r2SCAN predicts that SrPd2AlSn [P4/nmm] has a reflectance (450 nm) of 50 %, a reflectance (550 nm) of 56 %, a reflectance (633 nm) of 68 % and a reflectance (650 nm) of 70 %. r2SCAN gives YZr4Zn5 [P4/mmm] a nearest neighbours (Zr–Zn) of 2.86 Å and a nearest neighbours (Y–Zn) of 3.06 Å.